Simulation summary

1. adsorbed IrO(acac) on the iridium (100) surface, acac: acetylacetonate: rev-vdW-DF2 (remark: this method missed its lab check) energy of formation from Ir(s), CH$_{4}$(g), H$_{2}$O(g) and H$_{2}$(g) 4.87 eV